First-principles data

DFT-PBEsol run on CrTe, (10-10)-oriented film, thickness of about 10 Å, with substitution of the outermost Te by S finished: mean distance to the nearest neighbour = 2.670 Å, height between the outermost atoms = 8.492 Å, distance from a replaced site to the nearest atom of the rest of the film = 2.566 Å
DFT-PBEsol run on wurtzite BP (10-10) surface (space group P63mc), 16.5 Å thin film finished: mean distance to the nearest neighbour = 1.925 Å, distance between the film's outermost nuclei = 14.70 Å, shortest distance between two atoms = 1.825 Å
DFT-PBEsol run on Bi4PO4Cl (010) surface (space group C2/m), 3.8 Å thin film finished: mean distance to the nearest neighbour = 2.236 Å, distance between the film's outermost nuclei = 2.191 Å, shortest distance between two atoms = 2.053 Å
DFT-PBE run on ordered HgSe0.4Te0.6 (11-20) surface (space group R3m), 6.9 Å thin film finished: mean distance to the nearest neighbour = 2.728 Å, distance between the film's outermost nuclei = 5.114 Å, shortest distance between two atoms = 2.636 Å
DFT-PBEsol run on TiNbSi4 (010) surface (space group Amm2), 5.3 Å thin film finished: mean distance to the nearest neighbour = 2.484 Å, distance between the film's outermost nuclei = 3.793 Å, shortest distance between two atoms = 2.390 Å
rev-vdW-DF2 run on MnP2SnS6 (space group C2), sheet, 1 layer finished: mean distance to the nearest neighbour = 2.191 Å, height between the outermost atoms = 3.355 Å, lattice constant a = 6.316 Å
DFT (LDA) run on CdSb (100) surface (space group Pbca), 12.8 Å thin film finished: mean distance to the nearest neighbour = 2.761 Å, distance between the film's outermost nuclei = 12.03 Å, shortest distance between two atoms = 2.724 Å
DFT-PBEsol run on ordered Mg0.4Cd0.2Zn0.4S (11-20) surface (space group R3m), 5.9 Å thin film finished: mean distance to the nearest neighbour = 2.327 Å, distance between the film's outermost nuclei = 4.374 Å, shortest distance between two atoms = 2.242 Å
DFT (LDA) run on ZrSnSe2S2, nanosheet finished: mean distance to the nearest neighbour = 2.591 Å, height between the outermost atoms = 3.282 Å, lattice constant a = 3.608 Å, lattice constant b = 6.496 Å, mean distance from Se to its 3 nearest neighbours = 2.684 Å, mean distance from S to its 3 nearest neighbours = 2.559 Å
DFT-PBE run on FePtGeSi (100) surface (space group P21), 14.2 Å thin film (remark: doubtful) finished: mean distance to the nearest neighbour = 2.342 Å, distance between the film's outermost nuclei = 13.10 Å, shortest distance between two atoms = 2.297 Å
DFT-PBE run on ordered SiSe1.5S0.5, nanosheet finished: mean distance to the nearest neighbour = 2.227 Å, height between the outermost atoms = 3.240 Å, lattice constant a = 6.120 Å, lattice constant b = 8.528 Å, mean distance from S to its 2 nearest neighbours = 2.159 Å, mean distance from Se to its 2 nearest neighbours = 2.302 Å
DFT-PBEsol run on β-SbO2 (001) surface (space group C2/c), 9.1 Å thin film finished: mean distance to the nearest neighbour = 1.977 Å, distance between the film's outermost nuclei = 8.906 Å, shortest distance between two atoms = 1.934 Å
DFT-PBE run on AuIn2Sn2 (001) surface (space group C2/m), 6.4 Å thin film finished: mean distance to the nearest neighbour = 2.964 Å, distance between the film's outermost nuclei = 4.151 Å, shortest distance between two atoms = 2.953 Å
PBE+D3(BJ) run on Hf3ZrS8 (space group P2/m), sheet, 1 layer finished: mean distance to the nearest neighbour = 2.547 Å, height between the outermost atoms = 2.923 Å, lattice constant a = 3.628 Å, lattice constant b = 12.55 Å
DFT-PBE run on PdNiSi2 (space group Pmn21), (100) surface, 8.5 Å film finished: mean distance to the nearest neighbour = 2.314 Å, distance between the film's outermost nuclei = 6.731 Å, shortest distance between two atoms = 2.230 Å
DFT-PBE run on NbMo (space group Pm-3m), (110) surface, 13.7 Å film finished: mean distance to the nearest neighbour = 2.747 Å, distance between the film's outermost nuclei = 11.28 Å, shortest distance between two atoms = 2.731 Å